Simulation summary

[RPBE//r2SCAN+rVV10] dimer-reconstructed Si(100)-(2×1) surface with each dimer atom capped by one Cl, etch step (*Si)SiCl3 + *Si-Cl → *Si-*Si + SiCl4(g), where the two that stay were already bonded before the step (SiCl4 leaving, with a neighbour's Cl; once the site has reacted with 2 HCl), periodic surface cell, 1.18 nm² in area (remark: not checked against measurements; includes the strain of a crowded layer): ΔE_rxn before desorption of the products = -0.46 eV
[r2SCAN+rVV10//rev-vdW-DF2] the reaction C6H6* → CHCHCHCHCHCH* on Rh(111) (remark: not checked against measurements; the slab's lower magnetic state isn't used): reaction energy for separately adsorbed reactants and products = 0.81 eV